First-principles data

Within r²SCAN, Zn2Ni3As (space group R-3m) is found to have a density of 8.412 g/cm³, a mean distance to the nearest neighbour of 2.380 Å, a lattice constant a of 4.953 Å, a lattice constant c of 10.64 Å and a mean distance from the Zn site to its 16 nearest neighbours of 2.819 Å. Within LDA, Li2 N9 Na1 (space group C2/m, #12) is found to have a hole mass (harmonic mean over directions) of 2.088 m_e. Within HSE06, Cu2GaIn3 (space group P-4m2) is found to have a lowest optical phonon at the zone centre (negative if imaginary) of 63.64 cm⁻¹. Within MN12-SX, F8 La1 Li5 (space group I-4m2, #119) is found to have a calculated smallest direct gap of 9.335 eV.